* ferroelectric orthorhombic HfO2, Mg_Hf–H_i pair, charge 0, spin 1/2, about C1 symmetry, nucleus: Hf with 7 O at 2.02 to 2.27 Å, 2.27 Å from the atom with the most spin: hybrid DFT (HSE06) (remark: this charge is never the stable one; the electron may be partly the host's own; the isotropic part lacks core polarization) smallest-magnitude principal value of the ¹⁷⁷Hf hyperfine tensor -13.6 MHz, ¹⁷⁷Hf HFC principal value A_ii (second largest in magnitude) -14.6 MHz, ¹⁷⁷Hf principal hyperfine coupling constant (largest in magnitude) -15.9 MHz
* HfSiO4 (space group I41/amd), Y on Hf's site next to a vacancy of O, charge 0, spin 1/2, about Cs symmetry, nucleus: Hf with 7 O at 2.06 to 2.24 Å, 3.14 Å from the atom with the most spin: hybrid DFT (HSE06) (remark: this charge is never the stable one; the isotropic part lacks core polarization) smallest-magnitude principal value of the ¹⁷⁷Hf hyperfine tensor -1.30 MHz, ¹⁷⁷Hf HFC principal value A_ii (second largest in magnitude) -7.06 MHz, ¹⁷⁷Hf principal hyperfine coupling constant (largest in magnitude) -7.31 MHz